Calculated properties

| compound | case | theory | remark | result |
|---|---|---|---|---|
| antipolar o-ZrO$_{2}$ (100) film (Pbca, freestanding, 6 cation layers thick) | +1.5% biaxially strained bare slab, indexed to a 10.1 × 5.3 × 5.1 Å cell | r2SCAN+rVV10 | not checked against measurements | cation Bader charge averaged over cation layer 1 on both sides (layer 1 = outermost) 2.58 e; cation Bader charge averaged over cation layer 2 on both sides (layer 1 = outermost) 2.67 e; cation Bader charge averaged over cation layer 3 on both sides (layer 1 = outermost) 2.68 e |
| free-standing (100) slab of tetragonal (P42/nmc) HfO$_{2}$ with 3 cation layers | hkl relative to a 3.6 Å × 3.6 Å × 5.2 Å cell, unpassivated | r2SCAN+rVV10 | not checked against measurements; the film left that phase as it relaxed, and what it became depends on the search | cation Bader charge averaged over cation layer 1 on both sides (layer 1 = outermost) 2.58 e; cation Bader charge averaged over cation layer 2 on both sides (layer 1 = outermost) 2.63 e |
| antipolar o-Hf$_{0.5}$Zr$_{0.5}$O$_{2}$ (211) film (Pbca, freestanding, 5 cation layers thick) | orientation given in the axes of a 10.0 × 5.2 × 5.1 Å cell, Hf planes alternating with Zr planes, both faces clean | r2SCAN+rVV10 | not checked against measurements | average cation Bader charge in cation layer 1 (counted from the surface with the higher vacuum level) 2.64 e; average cation Bader charge in cation layer 2 (counted from the surface with the higher vacuum level) 2.67 e; average cation Bader charge in cation layer 3 (counted from the surface with the higher vacuum level) 2.67 e; average cation Bader charge in cation layer 4 (counted from the surface with the higher vacuum level) 2.67 e; average cation Bader charge in cation layer 5 (counted from the surface with the higher vacuum level) 2.64 e |